Calculated properties

Within AM05, rhombohedral GaCo2La in No. 166 is found to have a magnetization M of 0.2 Bohr magnetons per atom.
monoclinic SnMnS4 in No. 10 (+3% shear strain between [010] and [001]) was studied in r2SCAN meta-GGA, where its magnetization M equals 0.5 Bohr magnetons per atom.
Within r2SCAN meta-GGA, trigonal AlGa4TlSb6 in No. 156 is found to have a lowest ω_opt(Γ) (< 0 if imaginary) of 22.30 cm^-1.
Within HISS, monoclinic RhNb5 in No. 10 is found to have a mean density of states in a window of roughly ±0.4 eV centred on EF of 0.627 states/eV per atom.
tetragonal PtCaN in No. 131 (+4.5% biaxial strain in the (110) plane) was studied in PET-MAD-S 1.6 (machine-learned potential), where its lowest ω_opt(Γ) (< 0 if imaginary) equals 45.80 cm^-1.
In the lab, unstrained ZnS (β, F-43m) shows a band gap of 3.66 eV. Within PBEsol0, ZnS in P63mc (+1% biaxial strain in the (0001) plane) is found to have a calculated bandgap of 3.8 eV.
Within DFT (PBEsol), trigonal Ni2MoP2 in No. 164 is found to have a ρ0λ along c of 71.58 10⁻¹⁶ Ω m², a Poisson's ratio (Voigt–Reuss–Hill average) of 0.351, an isotropic aggregate VP of 6.573 km/s, a speed of sound (shear waves, polycrystal) of 3.148 km/s and a θD from elastic constants of 450.5 K.
MgCd4S3Te2 in I-4m2 was studied in DFT (PBEsol), where its CBM effective mass equals 0.11 m0.
monoclinic MnPtTe4 in No. 10 was studied in HSE06 hybrid DFT (remark: not the ground state), where its mean density of states in a window of roughly ±0.2 eV centred on EF equals 0.304 states/eV per atom, its spin polarisation in the vicinity of the Fermi level equals 57.21 % and its maximum site-projected spin moment equals 4.162 μ_B.
Within DFT-LDA, cubic ZrHf3O in No. 221 is found to have a mean density of states in a window of roughly ±0.2 eV centred on EF of 0.644 states/eV per atom, a G_VRH of 81.45 GPa, an E_VRH of 208.0 GPa, an elastic stiffness constant C11 of 241.7 GPa, an elastic stiffness constant C12 of 111.8 GPa and an elastic stiffness constant C44 of 94.77 GPa.
tetragonal Sn4PtIr in No. 123 (+1.6% biaxial strain in the (001) plane) was studied in r2SCAN meta-GGA (remark: doubtful), where its energy difference ΔE with respect to the unstrained lattice equals 6.350 meV atom⁻¹.
Within r2SCAN meta-GGA, tetragonal BeLi2GeSe4 in No. 82 (on the lattice of Li2BeSiSe4) is found to have a static εr of 8.
rhombohedral SnCu4Sb10 in No. 160 was studied in PET-OMat-S (machine-learned potential), where its volume per atom equals 33 Å^3/atom.
Ga5N2As3 in Imm2 (on the lattice of Ga5N2P3) was studied in HSE06 hybrid DFT, where its calculated bandgap equals 0.0 eV.
epsilon-iron monosilicide (+3% biaxial strain in the (001) plane, other dimensions held) was studied in PET-MAD-S 1.6 (machine-learned potential), where its lowest ω_opt(Γ) (< 0 if imaginary) equals 187.6 cm^-1.
Within DFT (PBEsol), tetragonal Au4Sc3Zr in No. 107 is found to have a heat of formation of -0.6 eV per atom.
Within HSE06 hybrid DFT, GaAl2Sb3 in C222 is found to have a calculated bandgap of 1.3 eV.
Within DFT (PBEsol), GdFe2 in Fd-3m (remark: not the ground state) is found to have a mean density of states in a window of roughly ±0.2 eV centred on EF of 1.173 states/eV per atom, a spin polarisation in the vicinity of the Fermi level of -16.59 % and a maximum site-projected spin moment of 6.629 μ_B.
triclinic GaAlAg2S3Te in No. 1 was studied in r2SCAN meta-GGA, where its CBM effective mass equals 0.19 m0.
tetragonal NiHf in No. 129 was studied in MACE-MPA-0 (machine-learned potential), where its lowest ω_opt(Γ) (< 0 if imaginary) equals 86.79 cm^-1.
Within HSE06 hybrid DFT, rhombohedral In2Zn2CdO6 in No. 160 (+1.5% biaxial strain in the (11-20) plane) is found to have a lowest ω_opt(Γ) (< 0 if imaginary) of 46.39 cm^-1.
tetragonal Ga2CuLiSe4 in No. 121 was studied in HSE06 hybrid DFT, where its ρ equals 4.845 g/cm^3, its average nearest-neighbor distance equals 2.441 angstrom, its cell length a equals 5.545 angstrom, its lattice parameter c equals 11.72 angstrom and its mean distance between the gallium site and the 4 closest atoms equals 2.435 angstrom.
tetragonal Cd4Ba4SiGe3 in No. 107 was studied in HSE06 hybrid DFT, where its calculated bandgap equals 0.0 eV.
Within r2SCAN meta-GGA, cubic FeMnV2 in No. 225 (remark: doubtful) is found to have a volume per atom of 13 Å^3/atom.